Task: estimate the DFT (PBEsol) result for Li₂LaAlTe₄ [P2/m].
Answer: incompressibility 36 GPa

Q: What does HISS give for MgScSn2 [P4/mmm] (remark: doubtful)?
A: The mean carrier speed at the Fermi energy is 6.974 10⁵ m/s.

Task: estimate the MS1 result for InGa₅P₃Sb₃ [P3m1].
Answer: volume per atom 26 A^3/atom

Task: estimate the DFT (PBEsol) result for KLi₂F₃ [Immm] (remark: doubtful).
Answer: orientationally averaged effective hole mass (harmonic average) 2.305 m0